Calculations on CsRbN3I (space group P4212) with TPSSh yield an E_mix (ref. Rb2N3I and Cs2N3I, both P4/mbm) of 4.330 meV per atom.